Calculations on In2Ga2AlP5 (I-4m2) with DFT (PBEsol) (remark: without LO-TO splitting) yield an ω_max(Γ) of 431 cm-1.
With DFT (PBEsol), we obtain for Cr5Cu (Cmmm) (remark: without LO-TO splitting) an ω_max(Γ) of 349 cm-1.
Calculations on BaMgAg2 (R-3m) with HSE03 (remark: without LO-TO splitting) yield an ω_max(Γ) of 219 cm-1.
With PET-OMat-S (machine-learned potential), we obtain for Ti4IrAu (P4/mmm) (remark: without LO-TO splitting) an ω_max(Γ) of 327 cm-1.
With DFT (r2SCAN), we obtain for AuAs (Cmcm) (in the AuSb lattice) (remark: without LO-TO splitting) an ω_max(Γ) of 147 cm-1.
With rVV10, we obtain for BiSb3S6 (Cm) (remark: without LO-TO splitting) an ω_max(Γ) of 274 cm-1.
Calculations on Cu2NiO2 (P-3m1) with DFT (PBEsol) (remark: without LO-TO splitting) yield an ω_max(Γ) of 444 cm-1.
Calculations on Rh3In (Pm-3m) (in the Pt3In lattice) with rev-vdW-DF2 (remark: without LO-TO splitting) yield an ω_max(Γ) of 181 cm-1.
With r2SCAN+D3(BJ), we obtain for silver(I) dicyanamide (AgC2N3) (Cmcm) (remark: without LO-TO splitting) an ω_max(Γ) of 2435 cm-1.
With DFT (PBEsol), we obtain for Ge4Si3C (Pm) (-3.6% equibiaxial strain in (100)) (remark: without LO-TO splitting) an ω_max(Γ) of 591 cm-1.
Calculations on scandium orthotantalate (ScTaO4) (Cmmm) with DFT (PBEsol) (remark: without LO-TO splitting) yield an ω_max(Γ) of 811 cm-1.
Calculations on Mg2Al2S3Te2 (P-3m1) with MACE-MPA-0+D3(BJ) (machine-learned potential) (remark: without LO-TO splitting) yield an ω_max(Γ) of 546 cm-1.
Calculations on CdBi2SiN4 (I-42m) (P = 10 GPa) with DFT (PBEsol) (remark: without LO-TO splitting) yield an ω_max(Γ) of 783 cm-1.
With DFT (r2SCAN), we obtain for SrCaZnTeO6 (Cm) (remark: without LO-TO splitting) an ω_max(Γ) of 733 cm-1.
With HSE06+D3, we obtain for LuHBr2 (P63/mmc) (remark: without LO-TO splitting) an ω_max(Γ) of 1173 cm-1.
With HSEsol, we obtain for B2 NiAl (Pm-3m) (remark: without LO-TO splitting) an ω_max(Γ) of 301 cm-1.